Compound, Case, Functional, Remark, Shortest Ru–Ru bond [Å], Maximum bond distance r_max(Ru–Ru) [Å], d(Ru–O_ads) [Å]
clean (0001) surface of ruthenium, "surface Ru atom (bonded to 9 Ru, and to O of the adsorbate; 0.1 Å above the adsorbate-free surface's top heavy atom) beside intact adsorbed HCOOH, 0.99 nm⁻² coverage", r²SCAN+rVV10, "at best metastable, as a reacted form is lower", 2.61, 2.73, 2.16